Simulation summary

With LDA, we obtain for ScCu2NiB (P4/mmm, no. 123) a cell volume per atom of 11.9 Å³/atom.

With r²SCAN, we obtain for Pb5S4Te (C2/m, no. 12) a formation enthalpy of -0.63 eV atom⁻¹.

With PBEsol+SOC, we obtain for TiAg3 (P63/mmc, no. 194) (under biaxial strain of -2% in the (0001) plane) a magnetic moment per atom of 0.22 μB/atom.

With HISS, we obtain for Ag2In2Se3S (Pm, no. 6) a cell volume per atom of 27.4 Å³/atom.